Calculated properties

## Pb3Zn2Te5 (space group R3m)
MS-PBEl results
average electron effective mass: 0.18 m0

## rhombohedral H4SnNBr3 (space group R3)
r²SCAN results
average electron effective mass: 0.60 m0

## tetragonal SrMgO2 (strontium magnesium oxide) (space group P4/nmm)
MS2 results
average electron effective mass: 0.55 m0

## Ca2CdI6 (space group P-31m)
r2SCAN+D4 results
remark: doubtful
average electron effective mass: 0.60 m0

## trigonal Zn3Cd3S4Se2 (space group P3m1)
LDA results
average electron effective mass: 0.11 m0

## rhombohedral CsNa2P (cesium sodium phosphide) (space group R-3m)
r²SCAN results
average electron effective mass: 0.18 m0

## triclinic AlClIBr (space group P1)
rVV10 results
average electron effective mass: 0.91 m0

## tetragonal Ag2MgSiTe4 (space group I-42m)
EV93 results
average electron effective mass: 0.16 m0

## trigonal BaCd2O3 (barium cadmium oxide) (space group P-3m1)
r²SCAN results
average electron effective mass: 0.26 m0

## tetragonal Ba2GeSiN4 (space group I-4)
GGA-PBEsol results
average electron effective mass: 1.37 m0

## monoclinic Mg2TaN3 (magnesium tantalum nitride) (space group C2/m)
HSE06 results
average electron effective mass: 0.39 m0

## orthorhombic NaKC2N2 (space group Pmc21)
GGA-PBEsol results
average electron effective mass: 1.99 m0

## orthorhombic Al4NP3 (space group Amm2)
HLE17 results
average electron effective mass: 0.23 m0

## orthorhombic Pb4Mg2S5Se (space group Pmm2)
GGA-PBEsol results
average electron effective mass: 0.23 m0

## tetragonal Na2Mg2SbBi (space group P4mm)
optPBE-vdW results
average electron effective mass: 0.07 m0

## MgZn4Te5 (space group I-4m2)
r2SCAN+D4 results
average electron effective mass: 0.13 m0

## monoclinic Y2GeBrCl (space group C2/m)
r2SCAN+D3(BJ) results
remark: doubtful: the gap is so narrow that the bands may be inverted
average electron effective mass: 0.31 m0

## rhombohedral ZnPb3S2Te2 (space group R3m)
LDA results
average electron effective mass: 0.54 m0

## monoclinic Sc2Na2SeTe3 (space group C2)
LDA results
average electron effective mass: 1.52 m0

## tetragonal Sc2AgAsSe2 (space group I-4m2)
BEEF-vdW results
average electron effective mass: 1.33 m0

## tetragonal ZnAgSbO4 (space group I-4)
r²SCAN results
average electron effective mass: 0.30 m0

## BaLa2TiO6 (space group R3)
PBEsol+U results
average electron effective mass: 2.48 m0

## tetragonal Rb2YbCl4 (rubidium ytterbium chloride) (space group I4/mmm)
HSE06 results
average electron effective mass: 0.44 m0

## orthorhombic SrO3 (strontium oxide) (space group Aea2)
GGA-PBEsol results
average electron effective mass: 1.23 m0

## monoclinic SnAlNaTe2Se2 (space group C2)
LDA results
average electron effective mass: 0.39 m0

## rhombohedral CsRbPtH2 (cesium rubidium platinum hydride) (space group R3m)
TM results
average electron effective mass: 0.71 m0

## monoclinic Be2Ge2P3Bi (space group C2)
r²SCAN results
average electron effective mass: 0.30 m0

## orthorhombic Bi4Se3O4 (space group Amm2)
mBJ results
average electron effective mass: 0.52 m0

## monoclinic Sr2Zn3CdO6 (strontium zinc cadmium oxide) (space group C2)
GGA-PBEsol results
average electron effective mass: 0.25 m0

## NaPSe2 (space group R-3m)
r²SCAN results
average electron effective mass: 0.17 m0

## orthorhombic BiCaO2I (space group Cmcm)
MS1 results
average electron effective mass: 0.58 m0

## AuCuBr6 (space group R-3)
HISS results
average electron effective mass: 0.62 m0